At the DFT (PBEsol) level, MgCd3Ti4N8 (space group P1) shows a me* of 1.50 m0.
According to DFT (PBEsol), GaAlSTeSe (space group P1) (remark: doubtful) has a me* of 0.39 m0.
At the r2SCAN meta-GGA level, Cu₃ScAl₂SiSe₈ (space group P-4) (remark: doubtful) shows a me* of 0.46 m0.
At the r2SCAN meta-GGA level, FrAg₂CuTeS (space group Cm) shows a me* of 0.48 m0.
At the vdW-DF3-opt2 level, BaMg₂N₂O₈ (space group P-3) shows a me* of 0.58 m0.
According to mBJ, Al₂SeSTe (space group Cc) has a me* of 0.50 m0.
According to DFT (PBEsol), NaLi3N12 (space group C2/m) (remark: doubtful: the cell isn't fully relaxed) has a me* of 1.22 m0.
At the r2SCAN meta-GGA level, Fr₂Na₃Br₅ (space group C2/m) shows a me* of 0.34 m0.
At the DFT (PBEsol) level, LaSnSbO₆ (space group P-31m) shows a me* of 0.55 m0.
According to vdW-DF-cx, Mg3Te2Se (space group Immm) (remark: doubtful) has a me* of 0.24 m0.
At the r²SCAN+rVV10 level, an ultrathin sheet of Sb₆S₄Se₂Te₃ (space group Cm) (2-layer-thick film) shows a me* of 0.14 m0.
According to r2SCAN meta-GGA, Ba₂Ag₂Cu₂Se₃S (space group Cm) (remark: doubtful) has a me* of 0.49 m0.
According to LDA (VWN), GaAlNSb (space group Cc) has a me* of 0.08 m0.
According to r²SCAN+rVV10, Lu₃Te₂SeH₃ (space group R32) (remark: doubtful) has a me* of 0.23 m0.
At the DFT-LDA level, an ultrathin sheet of MgCd₂Cl₆ (space group C2/m) (2-layer-thick film) shows a me* of 1.18 m0.
At the r²SCAN+D3(BJ)-ATM level, Cd₅S₃Te₂ (space group Imm2) shows a me* of 0.12 m0.
At the HSE06 hybrid DFT level, Cd3ZnS2Te2 (space group P3m1) shows a me* of 0.15 m0.
According to DFT-LDA, Hf₃Zr₂S₅Se₅ (space group Cm) (remark: doubtful) has a me* of 0.51 m0.
According to DFT (PBEsol), Pb6S2TeSe3 (space group C2) (remark: doubtful: the gap is so narrow that the bands may be inverted) has a me* of 0.11 m0.
At the HSE06+D3(BJ) level, a sheet of In2S3 (space group Pbam) (2 layers) shows a me* of 0.26 m0.
According to DFT (PBEsol), B₅P₂AsSb₂ (space group Imm2) has a me* of 0.39 m0.
At the mBJ level, MgZnSc4Se8 (space group F-43m) shows a me* of 0.42 m0.
At the r²SCAN+rVV10 level, an ultrathin sheet of PdSeO₃ (space group C2/m) (2-layer-thick film) shows a me* of 1.06 m0.
At the r2SCAN meta-GGA level, InGa₃Al₈As₁₂ (space group Cm) (remark: doubtful) shows a me* of 0.33 m0.
According to DFT-LDA, CsSbF4 (space group C2) (remark: doubtful: it relaxed to a cell whose proportions differ from the given one's by over 8%) has a me* of 1.64 m0.
At the DFT (PBEsol) level, Cs₃RbBr₄F₄ (space group Amm2) shows a me* of 1.23 m0.
According to AM05, Sr₄Sb₂O (space group I4mm) has a me* of 0.20 m0.
According to TASK, LiYPo₂ (space group R-3m) has a me* of 0.43 m0.
At the DFT (PBEsol) level, Ba₅Bi₂O₂ (space group C2/m) shows a me* of 0.66 m0.
At the HSE06 hybrid DFT level, MgAg₂SiTe₂S₂ (space group C2) shows a me* of 0.20 m0.
At the r²SCAN+rVV10 level, Na₃AgAu₂C₆ (space group C2/m) shows a me* of 0.28 m0.
According to r²SCAN+D3(BJ), W₂S₃Te (space group C2/m) has a me* of 0.56 m0.